Calculated properties

Q: What does PBE+D3(BJ) give for Mn₅SbO₁₂ [C2/m, no. 12] (+3.6% (001) biaxial strain) (remark: doubtful)?
A: The strain-induced change in total energy is 31.42 meV/atom.

Q: What does PBE give for β-CoAl (+2% (001) biaxial strain) (remark: without LO-TO splitting)?
A: The ω_max(Γ) is 312 cm^-1.

Q: What does PBE give for Ag2P2S3Te3 [Cm] (remark: doubtful: it includes the strain energy of another functional's geometry)?
A: The formation energy per atom is -0.01 eV/atom.

Q: What does PBEsol give for Hf₅ZrN₆ [P6̄m2, no. 187] (at 16 gigapascals)?
A: The density of states within about 0.4 eV of the Fermi energy is 0.233 states/eV per atom.